First-principles data

| Crystal | Space group | System | Functional | Remark | Result |
|---|---|---|---|---|---|
| Ge3Si3C2 | Pmm2 | neutral vacant Si site (Va(Si)) (site 2 of 3), pure-element reservoirs, 32-atom supercell | MACE-MPA-0 (machine-learned potential) | doubtful: it relaxed to a cell whose proportions differ from the given one's by over 8% | formation energy E_f -0.08 eV |
| In2Ga2BAs5 | I-4m2 | - | PBEsol | - | average volume per atom 22.7 Å3/atom |
| MgIrP | Pnma | - | PBEsol | - | lowest zone-centre optic mode frequency (negative when imaginary) 56.37 1/cm |
| Ca4RhAg3 | R-3m | - | PBEsol | - | lowest zone-centre optic mode frequency (negative when imaginary) 52.15 1/cm |
| SnPb2P2Se6 | P3 | - | r²SCAN | - | mh* (harmonic average over directions) 0.286 m_0; modulus of rigidity (Hill average) 11.47 GPa; Young's modulus (Voigt–Reuss–Hill average) 30.90 GPa; E_mix (ref. Sn3P2Se6 and Pb3P2Se6, both P-3) 3.678 meV per atom; νH 0.347; speed of sound (longitudinal, polycrystalline) 2.944 km s⁻¹ |
| BeP2(001) | P21/c | 3.4 Å thick film | HLE17 | - | conduction band minimum below the vacuum level 5.65 eV |
| Sc2TiN3 | I4/mmm | P-for-N substitution (P(N)) (next to 5 Sc and 1 Ti), sublattice concentration 1/15 | PET-OMat-S (machine-learned potential) | - | substitutional energy 3.65 eV |
| Ta2CSe2 | C2/m | - | r²SCAN+D3(BJ)-ATM | - | mean density of states in a window of roughly ±0.4 eV centred on EF 0.216 states/eV per atom |
| Ta3W(0001) | R-3m | 4.7 Å thick film | r²SCAN | - | mean nearest-neighbour (NN) spacing 2.565 Å; height difference between the highest and lowest nuclei in the film 3.357 Å; separation of the closest pair of atoms 2.378 Å |
| ScCuOS(100) | P4/nmm | 10.8 Å thick film | HSE06 | doubtful: the cells may differ in a second way, such as a distortion that only some of them made, so their differences needn't come from the stated change | conduction band minimum below the vacuum level 2.04 eV |
| In4GaTe3Se2(11-20) | R-3m | 4.2 Å thick film | HSE06 | - | mean density of states in a window of roughly ±0.2 eV centred on EF 0.125 states/eV per atom |
| γ′-Ni3Al | Pm-3m | Li substituting for Ni, 1 in 24 | PBEsol | - | mean density of states in a window of roughly ±0.4 eV centred on EF 0.980 states/eV per atom; spin polarisation near the Fermi level -17.16 %; net spin magnetic moment per cell 3.733 Bohr magnetons; highest spin magnetic moment among all atomic sites 0.207 Bohr magnetons |